Simulation summary

Q: What does r2SCAN meta-GGA give for SnIrSe [#14]?
A: The density is 10.59 g/cc, the decomposition energy (negative if stable) is 11 meV/atom and the cohesive energy of the solid is 4.76 eV atom⁻¹.

Q: What does r2SCAN+rVV10 give for Ta₂VSe₂S₄ [#8]?
A: The density is 6.39 g/cc, the decomposition energy (negative if stable) is 30 meV/atom and the cohesive energy of the solid is 5.46 eV atom⁻¹.

Task: estimate the r2SCAN meta-GGA result for Ba₄Hf₃O₁₀ [#139].
Answer: density 7.86 g/cc, decomposition energy (negative if stable) 0 meV/atom and cohesive energy of the solid 6.83 eV atom⁻¹

Measurements on TaBe2 (Fd-3m) find a density of 8.95 g/cm³.
Q: What does r2SCAN meta-GGA give for C15 TaBe₂?
A: The density is 9.59 g/cc, the decomposition energy (negative if stable) is 31 meV/atom, the cohesive energy of the solid is 5.40 eV atom⁻¹ and the density of states at the Fermi energy is 0.41 per eV per atom.